| Crystal | Space group | System | Method | Remark | Result |
|---|---|---|---|---|---|
| NbAl4 | Cm | - | WC | - | mean density of states in a window of roughly ±0.4 eV centred on EF 0.442 states/eV per atom |
| HfFe2Al | P4/mmm | - | BEEF-vdW | - | mean density of states in a window of roughly ±0.4 eV centred on EF 1.040 states/eV per atom; spin polarisation in the vicinity of the Fermi level -39.11 %; largest on-site spin moment 0.401 μ_B |
| Y2HfIr3 | P4/mmm | - | r²SCAN | - | mean density of states in a window of roughly ±0.4 eV centred on EF 0.473 states/eV per atom |
| Al4Zr2C5 | R-3m | Au substituting for Zr, 1 in 8 | PBEsol | - | mean density of states in a window of roughly ±0.4 eV centred on EF 0.220 states/eV per atom |
| Sr3Rh4Bi4 | I-42m | Cu_Rh, substitution level 1/12 | LDA | - | mean density of states in a window of roughly ±0.4 eV centred on EF 0.760 states/eV per atom; total spin magnetic moment of the cell 0.005 μ_B; largest on-site spin moment 0.001 μ_B |
| CaScIn6 | P4/mmm | neutral Ca_i, 32-atom supercell | r²SCAN | - | mean density of states in a window of roughly ±0.4 eV centred on EF 0.458 states/eV per atom |
| CaC2-type yttrium dicarbide | - | - | LDA+U+SOC | - | mean density of states in a window of roughly ±0.4 eV centred on EF 0.257 states/eV per atom |
| Y4PtAl3 | Pmm2 | - | r2SCAN+D3(BJ)-ATM+SOC | - | mean density of states in a window of roughly ±0.4 eV centred on EF 0.759 states/eV per atom |
| MgTi2Rh3 | P4/mmm | neutral B_i, 24-atom supercell | HSE06 | - | mean density of states in a window of roughly ±0.4 eV centred on EF 0.349 states/eV per atom |
| Pt3Cu2 | P-3m1 | Li_Cu, substitution level 1/14 | HSE06 | - | mean density of states in a window of roughly ±0.4 eV centred on EF 0.470 states/eV per atom |
| MnAl12 | Im-3 | - | LDA | - | mean density of states in a window of roughly ±0.4 eV centred on EF 0.299 states/eV per atom |
| NiAu3 | P4/mmm | neutral Au vacancy (13-fold site), 32-atom cell | HSE06 | doubtful: the average over energy may be far from the value at the Fermi level itself, and can even change the other way | mean density of states in a window of roughly ±0.4 eV centred on EF 0.500 states/eV per atom |
| MgRuIn2 | Cmcm | Fe_Ru, substitution level 1/6 | LDA | - | mean density of states in a window of roughly ±0.4 eV centred on EF 0.583 states/eV per atom; spin polarisation in the vicinity of the Fermi level -11.81 %; total spin magnetic moment of the cell 2.557 μ_B; largest on-site spin moment 2.471 μ_B |
| FeAg3F7 | Cmmm | Br_F (2-fold site), doped with 14.3% bromine | PBEsol | not the ground state | mean density of states in a window of roughly ±0.4 eV centred on EF 0.544 states/eV per atom; spin polarisation in the vicinity of the Fermi level -48.13 %; total spin magnetic moment of the cell 3.227 μ_B; largest on-site spin moment 2.224 μ_B |
| Zr4CoP | P4/mcc | Al_Co, substitution level 1/4 | PBEsol | - | mean density of states in a window of roughly ±0.4 eV centred on EF 0.965 states/eV per atom |
| Ti2Sn3Se10 | P-1 | Bi_Se (site 2 of 5), substitution level 1/20 | LDA | - | mean density of states in a window of roughly ±0.4 eV centred on EF 0.309 states/eV per atom |